{"formula": "RhIrHfSc", "sg": "F-43m", "case": "neutral antisite Hf on the Rh sublattice (Hf_Rh), supercell of 32 atoms", "xc": "r2SCAN+SOC", "density of states within about 0.4 eV of the Fermi level [states/eV per atom]": 0.692}
{"formula": "ThAsS", "sg": "P4/nmm", "case": "neutral S vacancy, 24-atom cell", "xc": "DFT (LDA)", "density of states within about 0.4 eV of the Fermi level [states/eV per atom]": 0.474}
{"formula": "4Hb-TaSe2", "sg": "P6_3/mmc", "case": "substitutional Cu on the Ta site (Cu_Ta) (site 2 of 2), substituted fraction x = 1/12", "xc": "rVV10", "density of states within about 0.4 eV of the Fermi level [states/eV per atom]": 0.603}
{"formula": "AgYMg4", "sg": "Pmma", "case": "substitutional Zn on the Mg site (Zn_Mg) (next to 2 Ag, 8 Mg and 2 Y), substituted fraction x = 1/16", "xc": "DFT (LDA)", "density of states within about 0.4 eV of the Fermi level [states/eV per atom]": 0.472}